Simulation summary

NaBiF4 (sodium bismuth tetrafluoride) [R-3m], zinc-on-bismuth substitution (Zn_Bi), substitution level 1/4
functional: BLYP
remark: doubtful: it includes the strain energy of another functional's geometry
substitution energy: 2.4 eV

TiOCl [Pmmn], sheet, 2 layers
functional: rVV10
work function: 5.3 eV